Simulation summary

revPBE run on rhombohedral bismuth nickelate (R3c), (0001) in-plane biaxial strain of +0.8% finished: density of states within about 0.2 eV of the Fermi level = 0.544 states/eV per atom, energy relative to the unstrained cell = 1.302 meV/atom, mean in-plane stress, positive in tension = 2.137 GPa
PBE run on trigonal InAuSe2 (P3m1) finished: density of states within about 0.2 eV of the Fermi level = 0.169 states/eV per atom
revTPSS run on PaN (P63/mmc) finished: density of states within about 0.2 eV of the Fermi level = 0.944 states/eV per atom, energy relative to the rocksalt structure = 523.4 meV/atom
PBEsol run on AgAuCuSn (P3m1), -2% biaxial strain in the (0001) plane finished: density of states within about 0.2 eV of the Fermi level = 0.407 states/eV per atom, mean Fermi velocity = 9.145 10⁵ m/s, mean in-plane stress, positive in tension = -2.284 GPa